{"compound": "Si(111), with one H on each top Si atom, then modified (added H: 10.4 per nm²)", "system": "recoil ejection of SiH2 from the surface, whole SiH₂ group kicked along the outward surface normal, 2 Si–Si bonds to the surface, group's Si atom 1.48 Å below the topmost atom, 1.15 nm² cell, 0 K", "method": "r²SCAN molecular dynamics", "remark": "not checked against measurements", "estimated residual outward kinetic energy of SiH₂ after escape, for a recoil energy of 7.43 eV [eV]": 0.05, "estimated residual outward kinetic energy of SiH₂ after escape, for a recoil energy of 7.839 eV [eV]": 0.68}